Simulation summary

Compound & Symmetry & Method & Result \\
\hline
Re2Ca2NaKO10 & P4/nmm & DFT-r2SCAN & density 4.04 g/cc; E_coh per atom 5.42 eV/atom \\
SnSrNaSe & F-43m & DFT-r2SCAN & density 4.06 g/cc; energy relative to the most stable decomposition products 181 meV atom⁻¹; E_coh per atom 3.31 eV/atom \\
AlIn2CaH4 & I-42m & r2SCAN+rVV10 & density 3.95 g/cc; E_coh per atom 2.59 eV/atom; DOS at the Fermi level 0.255 per eV per atom \\
BiLa4As3 & I4/mmm & r2SCAN+rVV10 & density 6.58 g/cc; energy relative to the most stable decomposition products 47 meV atom⁻¹; E_coh per atom 5.24 eV/atom; DOS at the Fermi level 0.04 per eV per atom \\